First-principles data

antipolar Pbca phase of Hf₀.₅Zr₀.₅O₂ with Mn substituted on 9.38% of the cation sites and 4.69% of the O sites vacant for charge compensation, zero stress, one Zr₁₅Hf₁₄Mn₃O₆₁ special quasirandom structure (SQS)
functional: r2SCAN+rVV10
remark: not checked against measurements
minimum pseudocubic lattice parameter: 5.033 Å
b_pc (a_pc ≤ b_pc ≤ c_pc): 5.092 Å
longest pseudocubic lattice parameter: 5.188 Å